Simulation summary

Q: What does Stillinger-Weber (force field) give for HgCd4Se4Te in Imm2?
A: The softest optical mode frequency at q = 0 (negative if unstable) is 43.69 1/cm.

Task: estimate the HISS result for TaPtAl2 in Cmmm.
Answer: calculated band gap Eg 0.00 eV

Task: estimate the SevenNet-l3i5+D3(BJ) (machine-learned potential) result for Ba₂HgO₂Br₂ in C2/m (uniaxial strain ε = +1.2% along [001]).
Answer: volume 26.9 Å³ per atom

Task: estimate the DFT-r2SCAN result for LaRhP in I41md.
Answer: c-axis resistivity scaling figure of merit (ρ0λ) 28.76 10⁻¹⁶ Ω m²

Task: estimate the DFT (LDA) result for Fe₂PbO₄ spinel (remark: not the ground state).
Answer: density of states within about 0.4 eV of the Fermi energy 0.890 states/eV per atom, degree of spin polarisation around EF -23.78 % and maximum local spin moment 3.779 μB

Task: estimate the PET-MAD-S 1.6 (machine-learned potential) result for Sr2Ga3Al in Cm.
Answer: GH 29.65 GPa, VRH Young's modulus 71.49 GPa, polycrystalline Poisson's ratio ν (Hill average) 0.205, polycrystalline longitudinal elastic wave velocity vl 4.096 km s⁻¹, polycrystalline transverse sound velocity 2.494 km s⁻¹ and θD from elastic constants 284.8 K

Task: estimate the DFT-HSE06 result for MgY₃O in Pmmm.
Answer: calculated band gap Eg 0.00 eV

Task: estimate the DD-PBE0 result for SnSiO₄ in P222₁.
Answer: calculated minimum direct band gap 7.154 eV

Task: estimate the DFT-HSE06 result for Ti2MoRu in Fm-3m.
Answer: density of states within about 0.2 eV of the Fermi energy 0.789 states/eV per atom and average Fermi velocity 5.503 10⁵ m/s

Q: What does DFT-r2SCAN give for Nb₃V₂Cr in Cmmm (+3.6% equibiaxial strain in (001)) (remark: without LO-TO splitting)?
A: The ω_max(Γ) is 254 1/cm.

Task: estimate the BEEF-vdW result for Mg2NiAg in Fm-3m.
Answer: ΔHf -0.16 eV/atom

Q: What does LAK give for FeIn in P6/mmm (remark: doubtful: it includes the strain energy of another functional's geometry)?
A: The ΔHf is 0.17 eV/atom.

Task: estimate the SevenNet-l3i5 (machine-learned potential) result for TaNbCo3Ag in R3m.
Answer: C44 25.97 GPa, polycrystalline Poisson's ratio ν (Hill average) 0.373, polycrystalline longitudinal elastic wave velocity vl 4.414 km s⁻¹, polycrystalline transverse sound velocity 1.986 km s⁻¹ and θD from elastic constants 274.8 K

Q: What does DFT-PBEsol give for YScNb₂O₈ in I4̄?
A: The ΔHf is -3.17 eV/atom.

Q: What does LDA+SOC give for Ba₂Ni₃S₅ in Cmmm?
A: The total magnetic moment per atom is 0.05 Bohr magnetons per atom.

Task: estimate the DFT-r2SCAN result for Sr₂Pd₃Ge in R3̄m.
Answer: volume 20.3 Å³ per atom

Task: estimate the SevenNet-0 (machine-learned potential) result for Sm₆IrO₁₂ in R3̄.
Answer: GH 50.82 GPa, VRH Young's modulus 133.8 GPa, C11 196.1 GPa, C12 99.04 GPa, C13 81.77 GPa and C33 179.6 GPa

Task: estimate the vdW-DF-C09 result for Ag₂FePbS₄ in Fmm2.
Answer: total magnetic moment per atom 0.00 Bohr magnetons per atom

Task: estimate the AM05+U result for Ba₂IrZnO₆ in Fm3̄m (external pressure of 6 GPa) (remark: not the ground state; doubtful).
Answer: volume 12.2 Å³ per atom

Task: estimate the DFT-r2SCAN result for BaZnO2 in R-3m.
Answer: ΔHf -2.13 eV/atom

Task: estimate the DFT-PBEsol result for Sc₂HfInC in P4/mmm.
Answer: lattice parameter a 4.481 Å, unit-cell edge length c 4.483 Å, density ρ 7.291 g/cm3 and average nearest-neighbor distance 2.426 Å

Task: estimate the DFT (LDA) result for YRu in P6₃/mmc.
Answer: volume 21.8 Å³ per atom

Task: estimate the DFT-PBEsol result for Ru2Ni in I4/mmm (remark: doubtful).
Answer: dimensionless electron–phonon coupling λel-ph 0.521

Q: What does DFT-r2SCAN give for zinc-blende SiGe in F-43m?
A: The volume is 21.3 Å³ per atom.